DFT results

HfI4 adsorbed on bare Ru(0001) (1.01 nm² cell) was studied in rev-vdW-DF2//r²SCAN+rVV10 (remark: this method missed its lab check on desorption), where its non-dissociative adsorption energy (negative if bound) equals -5.01 eV.
Vacancy-mediated migration of Zn in TiAlN2 (I41/amd, no. 141) (ordered alloy, substitutional on the N site, paired with a N vacancy) was studied in optB86b-vdW on r²SCAN geometries (remark: the same calculation in r2SCAN missed its lab check), where its extrinsic diffusion activation energy (fixed vacancy concentration) equals 2.48 eV.
The K interstitial in low quartz (SiO2) (ground-state structure at each charge state q) was studied in HSE06 hybrid DFT (remark: depends on the cell's size; not checked against measurements), where its ΔE^f (q = +1, E_F = E_v, hydrostatic, ΔV/V_0 = -1.5%) equals 91 meV, its ΔE^f (q = +1, E_F = E_v, hydrostatic, ΔV/V_0 = +1.5%) equals -77 meV, its E_form(ε_biax = -2%) − E_form(ε_biax = 0), (001) plane, q = +1, E_F = E_V equals 286 meV, its E_form(ε_biax = +2%) − E_form(ε_biax = 0), (001) plane, q = +1, E_F = E_V equals -202 meV, its strain-induced shift in formation energy for the lowest-energy defect orientation, uniaxial stress along [100], -1% strain, q = +1, E_F = E_VBM equals 33 meV and its strain-induced shift in formation energy for the lowest-energy defect orientation, uniaxial stress along [100], +1% strain, q = +1, E_F = E_VBM equals -60 meV.
Within DLPNO-CCSD(T)/CBS//B3LYP-D4 plus ωB97M-V/SMD solvation, the aqueous reaction in which a water molecule, assisted by HF, cleaves the Si-Br bond of SiH3-Br (explicit solvation by 3 further H2O, 1 mol dm⁻³ etchant, by an associative mechanism) (remark: this method missed its lab check; the change with temperature is unreliable; rough, as its top isn't a saddle) is found to have a log10 of the Eyring rate constant per bond (s⁻¹) at 80 °C and 1 M etchant of 6.9.
the gas-phase dissociative electron attachment e⁻ + Fe(OH)(Me-amd) → Fe(Me-amd) + OH⁻ (Me-amd: N,N'-dimethylacetamidinato) was studied in r²SCAN-D4//ωB97X-D3(BJ) (remark: not checked against measurements; a ground state's spin is unsure), where its thermodynamic energy threshold E_thr at 0 K equals 3.05 eV.
A surface Ge atom (bonded to Si and 2 Ge, and to Si of the adsorbate; 0.3 Å below the adsorbate-free surface's top heavy atom) beside reacted SiMe3Cl (split into C3H9Si (on Ge) and Cl (on Si)) on pristine Si0.5Ge0.5(100) with buckled dimers in a p(2×2) arrangement (θ = 0.82 nm⁻²) was studied in r²SCAN ΔSCF on r²SCAN+rVV10 geometries (remark: its lab check passed, but had no case like this; one random arrangement of the alloy; a 3p hole stands in for the 3d one; other products may be lower), where its binding energy E_b of the germanium 3d5/2 level with respect to the vacuum level of the surface without adsorbates (calibrated to one measured line) equals 33.85 eV, its ΔBE(Ge 3d5/2) vs. the substrate peak equals -0.07 eV, its Ge 3d5/2 XPS shift due to initial-state effects, measured from the substrate's own peak equals -0.12 eV and its final-state (screening) contribution to the Ge 3d5/2 binding energy shift from the substrate line equals 0.05 eV.
Within PBEsol on r²SCAN+rVV10 geometries, a free-standing (011) film of 4 cation layers cut from polar orthorhombic (Pca21) Hf0.5Zr0.5O2 (polar axis c, Hf and Zr in alternate planes, with 1 × (OH⁻ added on the positive face and H⁺ added on the negative face) per 37 Å² cell) (remark: not checked against measurements; sensitive to the arrangement of H) is found to have a difference in vacuum energy level, positively poled face minus negatively poled face of 1.01 eV.
Within r²SCAN on HSE06 geometries, F on O's site next to N on O's site in monoclinic HfO2 (P21/c) (charge -1, spin 1/2, on the O site with 4 Hf at a mean 2.20 Å and the O site with 3 Hf at a mean 2.08 Å, about C1 symmetry, nucleus: Hf with 7 O at 2.05 to 2.26 Å, 5.65 Å from the atom with the most spin) is found to have a ∫(ρ↑ − ρ↓) dV over the atom's Voronoi cell of 0.013 electrons.
Within LAK on r²SCAN geometries, a Ga atom (bonded to 4 O; 3.53 Å from the defect) at an O vacancy holding one H (charge +1; as H on metal; the missing O was bonded to 2 In and 2 Zn; nearest metals In at 2.2 Å, Zn at 2.3 Å, Zn at 3.2 Å, In at 3.3 Å and Ga at 3.5 Å) in reduced-density amorphous InGaZnO4 (ρ = 5.24 g cm⁻³) (remark: such values missed their lab check; a learned potential made the glass; includes a lasting rearrangement of the glass) is found to have a ⁷¹Ga quadrupole coupling C_Q (eQV_zz/h) of 16.8 MHz.
Within ωB97X-D3(BJ), the exchange reaction RuCl2(CO)3(g) + AlH3(g) → RuHCl(CO)3(g) + AlH2Cl(g) is found to have an entropy of reaction at 298 K and 1 bar of 19.5 J/(mol K) and a vibrational zero-point term in Δ_rH of 6.8 kJ/mol.
The reaction Hf(acnac)* + 3 F* → Hf vacancy + HfF3(acnac)(g) (acnac = 4-iminopent-2-en-2-olate) at a top Hf atom (originally bonded to 6 F) on HfF4 surface with (100) orientation (periodic surface cell, 1.52 nm² in area) was studied in RPBE//r²SCAN+rVV10 (remark: not checked against measurements), where its energy cost of releasing the etch product from the surface into the gas phase equals 0.88 eV.
K interstitial at the (111) CTB in Si (Fd-3m, no. 227) (net charge +1 e) was studied in HSE06 on r²SCAN geometries (VASP) (remark: not checked against measurements), where its ΔE_seg, most favourable site in the fault, negative values favouring segregation equals -1.563 eV.
Within LDA on r²SCAN+rVV10 geometries, Al in place of Hf paired with a vacancy of O at the 180° domain wall on (100) in polar orthorhombic (Pca21) HfO2 (with the tetragonal pattern reversed and the polar layers in register, charge +1, defect at (0, 0, 0) and (0.25, -0.25, 0.25) of the non-polar parent's cell, 3-fold O site, one defect per 51 Å² of wall, wall moving with oxygen crossing the cation plane) (remark: not checked against measurements) is found to have a domain-wall motion barrier without the defect, for the same wall area of 0.124 eV.
the surface reaction Al(acac)Cl(ads) → AlCl(ads) + acac(ads) on the Al/Rh termination of RhAl(110) (acac: acetylacetonate) was studied in r²SCAN+rVV10//rev-vdW-DF2 (remark: this method puts whole depositions too far uphill), where its surface reaction energy ΔE, each adsorbate in its own cell equals 0.96 eV.
An ordered monolayer of the carboxylic acid C3H6O2 (R-COOH → RCOO* + ½ H2, R = ethyl) on clean TiN(100) surface (grafting density 4.48 molecules/nm², 2 per simulation cell) was studied in r²SCAN+rVV10 on rev-vdW-DF2 geometries (remark: not checked against measurements), where its per-molecule reaction energy ΔE_r (from the uncoated surface and gaseous reactant, ΔE_r < 0 favorable) equals -2.65 eV and its substrate work function before coating equals 2.79 eV.
The reaction Al* + 3 F* + NH3(g) → Al vacancy + AlF3(NH3)(g) at a top Al atom (originally bonded to 2 O and 2 F) on amorphous Al2O3 with 7.2 F per nm² (1.11 nm² cell) was studied in rev-vdW-DF2//r²SCAN+rVV10 (remark: not checked against measurements; one patch of a glass that a learned potential made; the surface is metastable, as it has a lower form), where its total reaction energy per atom removed equals 1.06 eV.